DFT results

According to PBEsol + Boltzmann transport with a constant mean free path, orthorhombic Hf2CuSi4 (Cmcm, No. 63) (r2SCAN-relaxed structure, c < a < b) (remark: not checked against measurements) has a transverse orbital magnetoresistance Δρ/ρ (averaged over three axes, with field times mean free path at 100 T nm) of 3.5 %, a transverse orbital magnetoresistance Δρ/ρ (averaged over three axes, with field times mean free path at 1000 T nm) of 92 %, a longitudinal orbital magnetoresistance Δρ/ρ (averaged over three axes, with field times mean free path at 100 T nm) of 1.5 % and a longitudinal orbital magnetoresistance Δρ/ρ (averaged over three axes, with field times mean free path at 1000 T nm) of 22 %.
At the HSE06 + Boltzmann transport with a constant mean free path level, orthorhombic CaGa (Cmcm, No. 63) (r2SCAN-relaxed structure, a < c < b) (remark: not checked against measurements; the lattice has imaginary phonons at 295 K in one or more functionals) shows a transverse orbital magnetoresistance Δρ/ρ (averaged over three axes, with field times mean free path at 100 T nm) of 0.79 %, a transverse orbital magnetoresistance Δρ/ρ (averaged over three axes, with field times mean free path at 1000 T nm) of 24 %, a longitudinal orbital magnetoresistance Δρ/ρ (averaged over three axes, with field times mean free path at 100 T nm) of 0.21 % and a longitudinal orbital magnetoresistance Δρ/ρ (averaged over three axes, with field times mean free path at 1000 T nm) of 5.3 %.
According to PBEsol + Boltzmann transport with a constant mean free path, orthorhombic Y5Pd2In4 (Pbam, No. 55) (r2SCAN-relaxed structure, c < a < b) (remark: not checked against measurements) has a transverse orbital magnetoresistance Δρ/ρ (averaged over three axes, with field times mean free path at 100 T nm) of 3.7 %, a transverse orbital magnetoresistance Δρ/ρ (averaged over three axes, with field times mean free path at 1000 T nm) of 75 %, a longitudinal orbital magnetoresistance Δρ/ρ (averaged over three axes, with field times mean free path at 100 T nm) of 1.6 % and a longitudinal orbital magnetoresistance Δρ/ρ (averaged over three axes, with field times mean free path at 1000 T nm) of 20 %.
According to r²SCAN + spin-orbit coupling + Boltzmann transport with a constant mean free path, antiperovskite Sc3PbB (geometry optimized at the r²SCAN level) (remark: not checked against measurements) has a transverse orbital magnetoresistance Δρ/ρ (averaged over three axes, with field times mean free path at 100 T nm) of 7.6 %, a transverse orbital magnetoresistance Δρ/ρ (averaged over three axes, with field times mean free path at 1000 T nm) of 160 %, a longitudinal orbital magnetoresistance Δρ/ρ (averaged over three axes, with field times mean free path at 100 T nm) of 4.3 % and a longitudinal orbital magnetoresistance Δρ/ρ (averaged over three axes, with field times mean free path at 1000 T nm) of 42 %.